Computed values

Sc on Hf's site next to interstitial Cu in monoclinic HfO2 (space group P21/c) (charge +2) was studied in r2SCAN meta-GGA (remark: such values missed their lab check, which had only other elements), where its Hf 4f initial-state CLS (binding-energy scale, perfect-crystal reference) of one atom at a distance of 3.1 Å from the defect centre equals 0.59 eV, its Hf 4f initial-state CLS (binding-energy scale, perfect-crystal reference) of one atom at a distance of 3.4 Å from the defect centre equals 0.63 eV and its Hf 4f initial-state CLS (binding-energy scale, perfect-crystal reference) of one atom at a distance of 3.9 Å from the defect centre equals 0.58 eV.